According to r2SCAN, ThCuAsSe in P-3m1 has an average volume per atom of 25.2 A^3/atom.